{"formula": "Sr3Sc2O5F2", "sg": "I4/mmm", "xc": "DFT-HSE06", "net moment [μB/atom]": 0.00}
{"formula": "Li2Mg5Ga4Te12", "sg": "P1", "xc": "DFT-r2SCAN", "net moment [μB/atom]": 0.00}
{"formula": "ordered Ag2Hg0.5Cd0.5GeS4", "sg": "P-4", "xc": "DFT-r2SCAN", "energy of formation [eV/atom]": -0.37}
{"formula": "SrSi4O9", "sg": "P2_1", "xc": "an optimally tuned hybrid (PBE-based, with a spin-orbit correction)", "calculated excess of the least direct gap over the band gap, by the optimally tuned hybrid [eV]": 0.10}
{"formula": "Rb2NaInAs2", "sg": "Ibam", "xc": "DFT-HSE06", "calculated band gap [eV]": 1.34}
{"formula": "Ni3Si", "sg": "Pm-3m", "xc": "DFT-r2SCAN", "volume [Å³/atom]": 10.4}
{"formula": "RbTh2(AsO4)3", "sg": "C2/c", "xc": "DFT-r2SCAN", "electronic permittivity by r2SCAN": 3.37}
{"formula": "ZnHfTeO6", "sg": "P312", "xc": "DD-r²SCANH with spin-orbit coupling", "calculated band gap [eV]": 4.70}
{"formula": "Y2Co3Ni", "sg": "R-3m", "case": "interstitial H (H_i)", "xc": "DFT-r2SCAN", "binding energy of one added H atom [eV]": 0.11, "volume that one added H atom takes up [Å³]": 4.2, "change of the cell's net moment with one H atom added [μB]": -0.29, "net moment lost on adding one H atom [μB]": 0.29}
{"formula": "Li2HfCl6", "sg": "R-3", "xc": "DFT-HSE06", "calculated least direct gap [eV]": 5.63}
{"formula": "K3Na2In4I9", "sg": "I4/mmm", "xc": "r²SCAN+rVV10", "density [g/cm³]": 4.08, "energy above competing phases [meV/atom]": 38, "cohesive energy [eV/atom]": 2.68}
{"formula": "BaPb9W10O40", "sg": "I-4", "xc": "DFT-r2SCAN", "shear modulus [GPa]": 26, "Young's modulus [GPa]": 69}
{"formula": "MgFeIr3Be", "sg": "P3m1", "xc": "DFT-r2SCAN", "bulk modulus [GPa]": 222}
{"formula": "Ca2ZnAlO3(PO4)", "sg": "P2_1", "xc": "DFT-HSE06", "calculated least direct gap [eV]": 5.94}
{"formula": "La4CuGaP2F2", "sg": "P6_3/mmc", "xc": "DFT-r2SCAN", "surface energy of the lowest termination of the easiest face [J/m²]": 0.53, "work function of the lowest termination of the easiest face [eV]": 1.81}
{"formula": "CaPtSn2", "sg": "Immm", "xc": "DFT-r2SCAN", "net moment [μB/atom]": 0.00}
{"formula": "Ni2CuZn2Pb", "sg": "P4/nmm", "xc": "DFT-r2SCAN", "density [g/cm³]": 9.45, "cohesive energy [eV/atom]": 3.17, "states at Fermi level [per eV per atom]": 0.452}
{"formula": "Zn2NCl", "sg": "Pna2_1", "xc": "r²SCAN+rVV10", "energy of formation [eV/atom]": -0.68}
{"formula": "HgBeTe2", "sg": "P-4m2", "xc": "DFT-r2SCAN", "energy of formation [eV/atom]": -0.28}
{"formula": "Pt27Cu5", "sg": "I4/mmm", "case": "(112) surface", "xc": "DFT-r2SCAN", "surface energy [J/m2]": 1.70}
{"formula": "Sc4Cr5WO24", "sg": "Cmm2", "xc": "DFT-r2SCAN", "volume [Å³/atom]": 14.3}
{"formula": "Pr3Pt3Sb4(110) slab", "sg": "I-43d", "xc": "DFT-r2SCAN", "adsorption energy of whole CH4 in r2SCAN [eV]": -0.27}
{"formula": "Mn2Cr(BO3)3(100) slab", "sg": "C2/c", "case": "slab: large", "xc": "the study of adsorption in HSE06+D4 (starting from r²SCAN's structures)", "adsorption energy of OH by HSE06+D4 [eV]": 1.40}
{"formula": "Fe2Co2BeAs2", "sg": "I4/m", "xc": "DFT-r2SCAN", "density [g/cm³]": 7.47, "energy above competing phases [meV/atom]": 197, "cohesive energy [eV/atom]": 4.09, "states at Fermi level [per eV per atom]": 0.56}
{"formula": "PtTl", "sg": "P6_3/mmc", "xc": "DFT-r2SCAN", "volume [Å³/atom]": 21.8}
{"formula": "InPaN2", "sg": "R3m", "xc": "DFT-r2SCAN", "energy of formation [eV/atom]": -1.02}
{"formula": "Zr36Cd18N19", "sg": "Amm2", "xc": "DFT-r2SCAN", "shear modulus [GPa]": 79, "Young's modulus [GPa]": 198}
{"formula": "Mg3WN4", "sg": "I-42m", "xc": "DFT-HSE06", "volume [Å³/atom]": 12.9}
{"formula": "ordered Hf0.75Zr0.25O2", "sg": "C2/c", "xc": "DFT-r2SCAN", "density [g/cm³]": 7.41, "energy above competing phases [meV/atom]": 37, "cohesive energy [eV/atom]": 7.71}
{"formula": "TiGe2F8", "sg": "C2/c", "xc": "r²SCAN+U+rVV10", "net moment [μB/atom]": 0.00}
{"formula": "ordered Mg0.75Zn0.25Sc2Se4", "sg": "P2/m", "xc": "r²SCAN+rVV10", "net moment [μB/atom]": 0.00}
{"formula": "NaNi3O6", "sg": "C2/m", "xc": "r²SCAN+U", "shear modulus [GPa]": 44, "Young's modulus [GPa]": 110}